DFT results

| compound | space group | experiment | method | result |
|---|---|---|---|---|
| Au<sub>2</sub>KP<sub>3</sub> | C2/c | - | r2SCAN+rVV10 | D<sub>calc</sub> 6.78 g/cm3; energy relative to competing phases -7 meV/atom; energy of cohesion 3.54 eV/atom |
| BiLi<sub>2</sub>Na | Fm-3m | - | r2SCAN | D<sub>calc</sub> 4.85 g/cm3; energy relative to competing phases -9 meV/atom; energy of cohesion 2.23 eV/atom |
| Br<sub>6</sub>GeRb<sub>2</sub> | P6<sub>3</sub>mc | - | r2SCAN+rVV10 | D<sub>calc</sub> 4.28 g/cm3; energy relative to competing phases 19 meV/atom; energy of cohesion 2.86 eV/atom |
| Ba<sub>3</sub>Br<sub>3</sub>P | Cmmm | - | r2SCAN | D<sub>calc</sub> 3.96 g/cm3; energy of cohesion 4.04 eV/atom |
| TlC4N3 | R-3c | - | r2SCAN+rVV10 | D<sub>calc</sub> 3.92 g/cm3; energy relative to competing phases 395 meV/atom; energy of cohesion 5.57 eV/atom |
| Be<sub>2</sub>CoNi | Fm-3m | - | r2SCAN | D<sub>calc</sub> 6.60 g/cm3; energy relative to competing phases -11 meV/atom; energy of cohesion 4.60 eV/atom; total density of states (TDOS) at E<sub>F</sub> 0.33 per eV per atom |
| cobaltic fluoride | C2/m | CoF3 (phase not stated): density = 3.88 g/cm³ (hexagonal crystals) | r2SCAN+U | D<sub>calc</sub> 3.24 g/cm3; energy relative to competing phases 31 meV/atom |
| BeGaAlO4 | R3m | - | r2SCAN | D<sub>calc</sub> 4.52 g/cm3; energy relative to competing phases 125 meV/atom; energy of cohesion 5.75 eV/atom |
| gamma′-trinickel aluminide | - | density = 7.4 g/cm³ (L12), cohesive energy = 4.62 eV per atom (L1_2) | r2SCAN | D<sub>calc</sub> 7.69 g/cm3; energy relative to competing phases -34 meV/atom; energy of cohesion 4.81 eV/atom; total density of states (TDOS) at E<sub>F</sub> 0.51 per eV per atom |
| MoNTe | P4/nmm | - | r2SCAN+rVV10 | D<sub>calc</sub> 7.37 g/cm3; energy relative to competing phases 264 meV/atom; energy of cohesion 4.63 eV/atom; total density of states (TDOS) at E<sub>F</sub> 0.40 per eV per atom |
| SnSiO3 | Pm-3m | - | PBE | D<sub>calc</sub> 6.33 g/cm3; energy relative to competing phases 487 meV/atom; energy of cohesion 5.11 eV/atom |
| CaCd<sub>3</sub>Pd<sub>4</sub> | I4/mmm | - | r2SCAN | D<sub>calc</sub> 9.42 g/cm3; total density of states (TDOS) at E<sub>F</sub> 0.38 per eV per atom |